Simulation summary

According to r²SCAN+D3(BJ), Pd substituting for Pt (next to 6 Te) in mitrofanovite Pt3Te4 in R-3m (8.33% Pd) has a density of states within about 0.4 eV of the Fermi level of 0.323 states/eV per atom.
At the HISS level, MoNbW6 in P4/mmm shows a density of states within about 0.4 eV of the Fermi level of 0.271 states/eV per atom.
At the optB88-vdW level, Ru4Sn4Sr3 in I-42m shows a density of states within about 0.4 eV of the Fermi level of 0.694 states/eV per atom.
According to LDA, an Al substitutional on Ni in Ni2SbZr in P6_3/mmc (1 in 16) has a density of states within about 0.4 eV of the Fermi level of 0.501 states/eV per atom.
According to PBEsol, a neutral W-on-Ta antisite in NbTaW6 in Cmmm (32-atom cell) has a density of states within about 0.4 eV of the Fermi level of 0.407 states/eV per atom.
At the PBEsol level, a neutral N-on-Hf antisite in HfMoN2 in P-6m2 (32-atom cell) shows a density of states within about 0.4 eV of the Fermi level of 0.464 states/eV per atom.
According to r²SCAN+D3(BJ), an O substitutional on N (site 2 of 5) in Al4AsGa2N5 in Cm (1 in 10) has a density of states within about 0.4 eV of the Fermi level of 0.094 states/eV per atom.
According to rVV10, a Ti substitutional on Zr in zirconium tritelluride in P2_1/m (1 in 8) has a density of states within about 0.4 eV of the Fermi level of 0.344 states/eV per atom.
According to r²SCAN+SOC, Hf substituting for Ta (site 5 of 5) in Ta5Nb3W8 in Cmm2 (20% Hf) has a density of states within about 0.4 eV of the Fermi level of 0.811 states/eV per atom.
According to MS-PBEl, Ag4Al3Ca2Mg in P-4m2 has a density of states within about 0.4 eV of the Fermi level of 0.461 states/eV per atom.
At the LDA level, a Pd substitutional on Cu (site 1 of 4) in Al2Cu4Ni in R3m (25% Pd) shows a density of states within about 0.4 eV of the Fermi level of 0.456 states/eV per atom.
At the r2SCAN level, a Cd substitutional on Sn (site 1 of 3) in Fe5Sn7 in I4mm (1 in 21) shows a density of states within about 0.4 eV of the Fermi level of 0.502 states/eV per atom, a spin polarisation near the Fermi level of -16.92 %, a net spin moment of the cell of 36.67 μB and a largest spin moment on one atom of 2.741 μB.
At the PBEsol level, a N substitutional on O (6-fold site) in hexagonal perovskite Ba3LaO9Ru2 (1 in 18) shows a density of states within about 0.4 eV of the Fermi level of 0.372 states/eV per atom, a spin polarisation near the Fermi level of -39.32 %, a net spin moment of the cell of 4.997 μB and a largest spin moment on one atom of 0.868 μB.
According to LDA, Bi2In2Te5 in P-3m1 (remark: doubtful) has a density of states within about 0.4 eV of the Fermi level of 0.364 states/eV per atom.
According to r2SCAN, a neutral Ru-on-Rh antisite (next to 2 Pt, 4 Rh and 6 Ru) in Ru5Rh4Pt in Pm (40-atom cell) has a density of states within about 0.4 eV of the Fermi level of 1.112 states/eV per atom.
At the M11-L level, a neutral La-site vacancy (next to 10 Mg and 3 Pt) in CuLa2Mg4Pt in Amm2 (32-atom cell) shows a density of states within about 0.4 eV of the Fermi level of 0.495 states/eV per atom.